Calculated properties

HSE06-D3(BJ)//r2SCAN+rVV10 with a CCSD(T) cluster correction run on Si(100)-(2×1), with one H on each dimer atom, etch step (*Si)2(*SiH)SiH + HCl(g) → (*Si)2SiHCl + *SiH2 (HCl breaking the Si-Si dimer bond; biaxially strained by +2%), 1.23 nm² cell (remark: r2SCAN+rVV10 missed its lab check on barriers) finished: activation energy E_a with respect to the adsorbed reactant state = 1.67 eV, overall activation energy (maximum energy increase from any state to any subsequent state) = 1.67 eV
HSE06 on r2SCAN geometries run on amorphous In-Zn-O with In:Zn = 5:1, In atom (bonded to 5 O; 3.71 Å from the defect) at an O vacancy (charge 0; the missing O was bonded to 3 In and 1 Zn; nearest metals In at 2.0 Å, In at 2.2 Å, In at 2.5 Å, Zn at 3.3 Å and In at 3.5 Å) (remark: such values missed their lab check, which had only other elements; a learned potential made the glass; it may ionize in a larger cell; the sign means little, as η is near 1) finished: C_Q(¹¹⁵In) = -124 MHz
RPBE//rev-vdW-DF2 run on HCOOH* dissociation to CHOH* and O* on Ir(211) with 1.6 preadsorbed methylcyclopentadienyl groups per nm², surface cell area 1.82 nm² (remark: the clean surface's cell may differ in width) finished: E_TS(covered) − E_TS(clean), both relative to the gas phase = -0.12 eV
PBEsol run on zinc-blende GaAs (F-43m), Cl migration by the interstitial mechanism, path: the lowest for long-range travel, charge -1 (remark: the same calculation in r2SCAN missed its lab check) finished: migration volume (positive if pressure raises the barrier) = 3.0 Å3, minimum ∂E_m/∂ε_biax over orientations, (001) plane, tensile strain positive = -20 meV/%, strain derivative of the migration barrier for biaxial strain in the (001) plane (tensile positive), maximum over orientations = -4 meV/%, (∂E_m/∂ε)_min over orientations, uniaxial stress along [110], tension positive = -55 meV/%, maximum strain derivative of the migration barrier over orientations, uniaxial stress along [110] (tensile strain positive) = 36 meV/%
HSE06 run on 4H-SiC (P63mc), Al on Si's site next to B on C's site, 4H polytype, charge +1, spin 1/2, on the hexagonal site of Si and the quasi-cubic site of C, about Cs symmetry, nucleus: C with 3 Si at 1.86 to 1.89 Å and 1 Al at 1.93 Å, 3.38 Å from the atom with the most spin, mean of 2 alike (remark: this charge is never the stable one; probably depends on the cell's size) finished: A_iso(¹³C) = 2.38 MHz, dipolar ¹³C hyperfine coupling constant T (A∥ = a_iso + 2T) = 3.35 MHz, integrated spin magnetization in the atom's Voronoi volume = 0.030 electrons, local s-channel spin population (PAW-sphere projection) = 0.001 electrons, p-projected spin magnetization within the atom's PAW sphere = 0.018 electrons
harmonic transition-state theory on RPBE//rev-vdW-DF2 run on the reaction Rh(CH2CHCHCH2)(Cp)* + O* → Rh(Cp)* + CH2CHCHCH2O* on Rh(211) precovered with 7.9 O per nm², 1.78 nm² cell (remark: the layer rearranges into a higher form than its reference, and a lower one may exist; may be too fast, as any rise to the separated fragments isn't counted) finished: log10 of the forward rate constant in site⁻¹ s⁻¹ at 200 °C and unit coverages = -4.7, log10 of the forward rate constant in site⁻¹ s⁻¹ at 300 °C and unit coverages = -1.3, log10 of the forward rate constant in site⁻¹ s⁻¹ at 400 °C and unit coverages = 1.0
PBEsol run on cadmium-doped wurtzite ZnS (8.33% of cation sites), cell relaxed to zero stress, single Zn44Cd4S48 SQS, all units switched together via the layered hexagonal phase (remark: not checked against measurements) finished: polarization switching barrier = 327.2 meV per formula unit, E_reversed − E_initial (dopants fixed in place) = 0.0 meV per formula unit, P_sp (half the switching charge along c) = 63.4 μC/cm2
HSE06 run on bixbyite In2O3 (Ia-3), Os_In, charge +3, spin 1, on the In site with 6 O at a mean 2.19 Å, about C2 symmetry, nucleus: O with 1 Os at 1.85 Å and 3 In at 2.38 to 2.44 Å, 1.85 Å from the atom with the most spin, mean of 2 alike finished: p-projected spin magnetization within the atom's PAW sphere = 0.074 electrons
HSE06-D3(BJ) on r2SCAN+rVV10 geometries run on monolayer GaS on a polar monolayer of CuBiP2S6, √3×√3 on 1×1 cells, rotated by 30°, the polar layer strained to fit, as the polar layer's dipole switches from away from GaS to toward it (remark: not checked against measurements; probably too large, from the D3 term) finished: change in total energy per unit area = -2.42 meV/Å²
PBEsol on r2SCAN+rVV10 geometries run on isolated slab with 6 metal-atom layers built from bulk ferroelectric Pca21 ZrO2 in the (001) orientation, polar axis along c, 1×2 supercell (53 Å²) with 2 OH⁻ adsorbed on the positive surface and 2 H⁺ on the negative surface, 2 Sc substituting for Zr and 1 oxygen vacancy, dopants in the outermost cation layer of the positive polar surface (remark: not checked against measurements; includes a lasting rearrangement of the host; sensitive to the arrangement of H) finished: dopant-induced shift in the vacuum-level step ΔE_vac (P+ surface minus P− surface) = 0.08 eV
r2SCAN on HSE06 geometries run on β-Ga2O3, Li_Ga–Zn_Ga, charge 0, spin 1/2, on the Ga site with 4 O at a mean 1.84 Å and the Ga site with 4 O at a mean 1.84 Å, about C1 symmetry, nucleus: O with 2 Ga at 1.87 to 1.98 Å and 1 Li at 1.93 Å, with the most spin finished: eQV_zz/h at the ¹⁷O nucleus = -7.44 MHz, integrated spin magnetization in the atom's Voronoi volume = 0.598 electrons
r2SCAN+rVV10 with HSE06 band edges + a hydrogenic model with r2SCAN's band mass run on zinc blende InSb (F-43m), Cd_In, at the chemical-potential limit giving the lowest formation energy, Δμ(Cd) = -0.16 eV, Δμ(In) = -0.41 eV (elemental references) (remark: an unsure finite-size correction; not checked against measurements) finished: formation energy (charge 0, Fermi level at VBM) = 0.56 eV
RPBE on rescaled rev-vdW-DF2 geometries run on As in place of one Zr atom 4.6 Å below the Si-terminated ZrSi2(021) surface, axes c < a < b (remark: the same calculation in rev-vdW-DF2 missed its lab check on pure metals; metastable, as a structure with a displaced host atom lies lower) finished: substitutional incorporation energy (As source: gaseous AsH3 minus 3/2 H2, Zr sink: crystalline Zr) = 3.80 eV
PBE0-D3(BJ)//ωB97X-D3(BJ) run on vapor-phase protolysis MoO2I2 + HN(CH3)2 -> MoO2(N(CH3)2)I + HI (remark: the same calculation in ωB97M-V missed its lab check on transition metals' reaction enthalpies) finished: enthalpy change from reactants to products at 298 K = 11.0 kJ/mol
LAK ΔSCF on r2SCAN geometries run on amorphous Ga-Zn oxide (Ga:Zn = 1:2), O atom (neighbours Ga at 1.84 Å (which has 4 O), Zn at 1.92 Å (4 O), Zn at 2.15 Å (4 O), Zn at 2.32 Å (4 O); 2.53 Å from the defect) at an O vacancy holding one H (charge +1; as H on metal; the missing O was bonded to 4 Zn; nearest metals Zn at 1.7 Å, Zn at 2.0 Å, Zn at 2.2 Å, Zn at 2.7 Å and Zn at 3.2 Å) (remark: not checked against measurements; a learned potential made the glass; without the cell's charged background, about 0.2 eV higher per unit of positive charge) finished: O 1s BE shift vs. mean O BE of the defect-free film = -0.17 eV
PBEsol run on Au (Fm-3m), substitutional S on the Au site at the 1/2⟨110⟩ 60° dislocation, slip vector 1/2⟨110⟩ on (111), line sense along ⟨110⟩, one defect per 8.7 Å of dislocation length finished: distance between S and its closest neighboring atom at the core = 2.46 Å, Löwdin atomic charge of S at the dislocation core = -0.52 e, lowest-energy site to core center distance = 4.2 Å, excess Voronoi volume of its most stable site in the clean dislocation core = 4.7 %